{"compound": "Rb2Se3", "space_group": "Cmc21", "method": "r2SCAN + spin-orbit coupling", "remark": "The undoped crystal's own electrons and holes change the coefficient by 10 μV/K or more up to 10¹⁹ per cm³ at 900 K, and the second set's often at heavier doping and lower temperature too. Those values, of which some even have their sign reversed, hang on the gap, and on giving electrons and holes the same relaxation time. r2SCAN usually makes a gap too narrow. HSE06 gives these bands a gap of 1.55 eV", "undoped Seebeck coefficient with scattering by density of states (600 K) [μV/K]": -831, "undoped Seebeck coefficient with scattering by density of states (900 K) [μV/K]": -571}
{"compound": "TeSeO", "space_group": "P21/m", "method": "r2SCAN+rVV10", "nearest neighbours (Te–O) [Å]": 1.93, "nearest neighbours (Te–Se) [Å]": 2.64}
{"compound": "LaAlP2O8", "space_group": "P-3", "method": "r2SCAN", "mean on site force constant (La) [N/m]": 139, "mean on site force constant (Al) [N/m]": 332, "mean on site force constant (P) [N/m]": 1062, "mean on site force constant (O) [N/m]": 370}
{"compound": "silicon monoselenide (SiSe)", "space_group": "Cmc21", "system": "p-type conduction", "method": "HSE06 + spin-orbit coupling", "highest power factor over relaxation time (300 K) [×10¹⁰ W/(m K² s)]": 6.6, "highest power factor over relaxation time (600 K) [×10¹⁰ W/(m K² s)]": 16, "highest power factor over relaxation time (900 K) [×10¹⁰ W/(m K² s)]": 27}
{"compound": "AgKO", "space_group": "I4/mmm", "method": "r2SCAN", "rms displacement along one axis at 298 K (K) [Å]": 0.132, "rms displacement along one axis at 298 K (Ag) [Å]": 0.125, "rms displacement along one axis at 298 K (O) [Å]": 0.125}
{"compound": "MgTeO4", "space_group": "P2/c", "method": "r2SCAN", "formation energy [eV/atom]": -1.77}
{"compound": "SrPdIrO6", "space_group": "P-31c", "method": "r2SCAN", "mean on site force constant (Sr) [N/m]": 92, "mean on site force constant (Pd) [N/m]": 568, "mean on site force constant (Ir) [N/m]": 707, "mean on site force constant (O) [N/m]": 221}
{"compound": "MnCeAsO", "space_group": "P4/nmm", "system": "evaluated at temperature T = 600 K", "method": "r2SCAN", "lattice thermal conductivity [W/(m K)]": 3.9, "isotopically pure lattice thermal conductivity [W/(m K)]": 3.9, "lattice thermal conductivity in 100 nm grains [W/(m K)]": 2.9, "lattice thermal diffusivity [mm²/s]": 1.8, "isochoric heat capacity [MJ/(m³ K)]": 2.18, "heat capacity weighted anharmonic linewidth percent of frequency": 3.4}
{"compound": "BaSb2B4O12", "space_group": "C2/c", "system": "evaluated at temperature T = 600 K", "method": "r2SCAN", "median free path (heat carriers) [nm]": 6.1, "median speed (heat carriers) [km/s]": 2.4, "median lifetime (heat carriers) [ps]": 2.6}
{"compound": "spinel Sc2ZnSe4", "method": "r2SCAN", "mean phonon frequency (Zn) [cm-1]": 134, "mean phonon frequency (Sc) [cm-1]": 201, "mean phonon frequency (Se) [cm-1]": 144}
{"compound": "FeNiMg30O32", "space_group": "P4/mmm", "system": "evaluated at temperature T = 600 K", "method": "r2SCAN+U", "lattice thermal conductivity (a) [W/(m K)]": 14, "lattice thermal conductivity (b) [W/(m K)]": 14, "lattice thermal conductivity (c) [W/(m K)]": 16}
{"compound": "NaNpO5C", "space_group": "Pmn21", "method": "r2SCAN", "highest phonon frequency [cm-1]": 1612, "highest longitudinal phonon frequency at gamma [cm-1]": 1608, "mean phonon frequency [cm-1]": 454, "Debye temperature of the mean phonon frequency [K]": 870, "widest phonon gap [cm-1]": 298, "zero point energy [meV/atom]": 84.4}
{"compound": "AlZnLa3S7", "space_group": "P63", "method": "r2SCAN", "mean longitudinal polar phonon [meV]": 33}
{"compound": "La3NS3", "space_group": "Pnma", "method": "r2SCAN + spin-orbit coupling", "undoped conductivity over relaxation time (900 K) [×10¹⁸ per Ω m s]": 0.00038}
{"compound": "Cr3MnMg2S8", "space_group": "R-3m", "method": "r2SCAN", "mean on site force constant (Mg) [N/m]": 110, "mean on site force constant (Mn) [N/m]": 138, "mean on site force constant (Cr) [N/m]": 189, "mean on site force constant (S) [N/m]": 134}
{"compound": "Ag3Ga3SiSe8", "space_group": "P-4", "method": "r2SCAN+rVV10 and r2SCAN", "remark": "signs depend on the cell's orientation", "piezoelectric strain coefficient (d14) [pC/N]": 11.7, "piezoelectric strain coefficient (d15) [pC/N]": -4.3, "piezoelectric strain coefficient (d31) [pC/N]": 0.4, "piezoelectric strain coefficient (d36) [pC/N]": 4.2}
{"compound": "GaRbH2AsO4F3", "space_group": "C2/c", "system": "p-type conduction", "method": "r2SCAN + spin-orbit coupling", "remark": "The holes are so heavy that they may hop rather than move in bands, which the calculation assumes", "highest power factor over relaxation time (300 K) [×10¹⁰ W/(m K² s)]": 6.2, "highest power factor over relaxation time (600 K) [×10¹⁰ W/(m K² s)]": 6.1, "highest power factor over relaxation time (900 K) [×10¹⁰ W/(m K² s)]": 5.7}
{"compound": "Rh6SrAs4", "space_group": "P-6m2", "method": "r2SCAN", "formation energy [eV/atom]": -0.68}
{"compound": "MgCoGaO4", "space_group": "P4122", "method": "r2SCAN+U", "mean phonon frequency (Mg) [cm-1]": 374, "mean phonon frequency (Co) [cm-1]": 350, "mean phonon frequency (Ga) [cm-1]": 250, "mean phonon frequency (O) [cm-1]": 517}
{"compound": "LaAgC2O6", "space_group": "C2/c", "method": "r2SCAN", "remark": "without LO-TO splitting", "highest zone-center phonon frequency [cm-1]": 1521}
{"compound": "AuRhMg2", "space_group": "P4/mmm", "method": "r2SCAN", "plasma energy [eV]": 5.4, "root mean square Fermi speed [×10⁶ m/s]": 0.84, "coupling weighted logarithmic mean phonon energy [meV]": 12, "coupling weighted root mean square phonon energy [meV]": 19, "lambda times mean square phonon energy [meV²]": 55, "phonon energy below which half of lambda lies [meV]": 9.6}
{"compound": "NiPt2Ge", "space_group": "I4/mcm", "method": "r2SCAN", "percent change of axes for 1 percent of volume (a)": 0.31, "percent change of axes for 1 percent of volume (c)": 0.37}
{"compound": "YbAuBi", "space_group": "P63mc", "method": "r2SCAN + spin-orbit coupling", "remark": "The undoped crystal's own electrons and holes change the coefficient by 10 μV/K or more up to 10²¹ per cm³ at 300 K, up to 10²¹ at 600 K and up to 10²¹ at 900 K, and the second set's often at heavier doping and lower temperature too. Those values, of which some even have their sign reversed, hang on the overlap, and on giving electrons and holes the same relaxation time. r2SCAN can close a real gap", "undoped Seebeck coefficient (a, 300 K) [μV/K]": -91, "undoped Seebeck coefficient (a, 600 K) [μV/K]": -106, "undoped Seebeck coefficient (a, 900 K) [μV/K]": -93, "undoped Seebeck coefficient (c, 300 K) [μV/K]": -72, "undoped Seebeck coefficient (c, 600 K) [μV/K]": -104, "undoped Seebeck coefficient (c, 900 K) [μV/K]": -108}
{"compound": "CuLa3O6", "space_group": "P2/m", "method": "r2SCAN", "rms displacement along one axis at 0 K (La) [Å]": 0.033, "rms displacement along one axis at 0 K (Cu) [Å]": 0.037, "rms displacement along one axis at 0 K (O) [Å]": 0.059}
{"compound": "BiLu3O3", "space_group": "C2/m", "method": "HSE06 + spin-orbit coupling", "undoped conductivity over relaxation time (best conducting, 300 K) [×10¹⁸ per Ω m s]": 0.0027, "undoped conductivity over relaxation time (best conducting, 600 K) [×10¹⁸ per Ω m s]": 0.72, "undoped conductivity over relaxation time (best conducting, 900 K) [×10¹⁸ per Ω m s]": 5.3, "undoped conductivity over relaxation time (second, 300 K) [×10¹⁸ per Ω m s]": 0.00024, "undoped conductivity over relaxation time (second, 600 K) [×10¹⁸ per Ω m s]": 0.045, "undoped conductivity over relaxation time (second, 900 K) [×10¹⁸ per Ω m s]": 0.27}
{"compound": "CoAsS", "space_group": "Pmn21", "system": "electrons", "method": "r2SCAN + spin-orbit coupling", "remark": "The undoped crystal's own electrons and holes change the coefficient by 10 μV/K or more up to 10¹⁹ per cm³ at 300 K, up to 10²⁰ at 600 K and up to 10²⁰ at 900 K, and the second set's often at heavier doping and lower temperature too. Those values, of which some even have their sign reversed, hang on the gap, and on giving electrons and holes the same relaxation time. r2SCAN usually makes a gap too narrow. HSE06 gives these bands a gap of 0.78 eV", "Seebeck coefficient at 900 K (doping 1e+18 per cm³) [μV/K]": 14, "Seebeck coefficient at 900 K (doping 1e+19 per cm³) [μV/K]": 3, "Seebeck coefficient at 900 K (doping 1e+20 per cm³) [μV/K]": -96, "Seebeck coefficient at 900 K (doping 1e+21 per cm³) [μV/K]": -156}
{"compound": "Cr2UO6", "space_group": "P-31m", "method": "r2SCAN+U and HSE06", "electronic permittivity": 5.87, "ionic permittivity": 8.94, "refractive index": 2.42, "birefringence": 0.069, "reflectance below the gap": 0.173, "electronic polarisability [Å³ per formula unit]": 14.8}
{"compound": "GaInZnSe2S2", "space_group": "C2", "method": "r2SCAN", "largest longitudinal e [C/m²]": 0.24, "largest longitudinal d [pC/N]": 3.6, "largest shear d [pC/N]": 7.3, "size of hydrostatic d [pC/N]": 0.4, "largest longitudinal g [mV m/N]": 44.0, "largest thickness coupling k2 [%]": 0.8}
{"compound": "L10 AgAu", "space_group": "P4/mmm", "method": "PBEsol + spin-orbit coupling", "resistivity rise at 300 K [% per K]": 0.35, "resistivity at 77 K [μΩ cm]": 0.54, "resistivity of 8nm wire along best of three axes at 300 K [μΩ cm]": 15, "current weighted mean free path at 300 K [nm]": 39, "Drude lifetime at 300 K [fs]": 29, "electronic thermal conductivity by Wiedemann Franz at 300 K [W/(m K)]": 280}
{"compound": "ordered FeAs0.5P1.5", "space_group": "Pm", "method": "r2SCAN", "remark": "signs depend on the cell's orientation", "Pockels coefficient (r11) [pm/V]": -1.35, "Pockels coefficient (r21) [pm/V]": -0.65, "Pockels coefficient (r31) [pm/V]": -0.58, "Pockels coefficient (r13) [pm/V]": -0.56, "Pockels coefficient (r33) [pm/V]": -0.35, "Pockels coefficient (r62) [pm/V]": -0.35}
{"compound": "Ag2AlBO4", "space_group": "I-4", "system": "at 600 K", "method": "r2SCAN", "lattice thermal conductivity [W/(m K)]": 1.6, "isotopically pure lattice thermal conductivity [W/(m K)]": 1.7, "lattice thermal conductivity in 100 nm grains [W/(m K)]": 1.6, "lattice thermal diffusivity [mm²/s]": 0.49, "isochoric heat capacity [MJ/(m³ K)]": 3.39, "heat capacity weighted anharmonic linewidth percent of frequency": 7.6}
{"compound": "BeNa2Se2", "space_group": "Ibam", "method": "r2SCAN", "remark": "without LO-TO splitting", "highest zone-center phonon frequency [cm-1]": 501}